* InGaNAs (R3m): DFT-PBE (remark: doubtful) density of states N(E) averaged over approximately EF ± 0.4 eV 0.092 states/eV per atom
* rock-salt lead(II) telluride (001), 9.8 Å thick film: DFT-HSE06 ionization potential (IP) 4.90 eV; vs experiment: PbTe (Fm-3m): ionisation energy 4.9 eV (photoemission threshold)
* K3GaP2 (C2/c): PET-OMat-S (machine-learned potential) atomic volume 37.8 A^3/atom
* B1 hafnium mononitride, point defect N_i⁰, 32-atom simulation cell: DFT-PBE density of states N(E) averaged over approximately EF ± 0.4 eV 0.276 states/eV per atom